{"compound": "La2InGaO6", "space_group": "R-3", "method": "GGA-PBEsol", "remark": "doubtful: the cell and its end members may not have kept one structure", "energy of mixing from LaGaO3 and LaInO3 in the R-3c structure [meV/atom]": 9.937}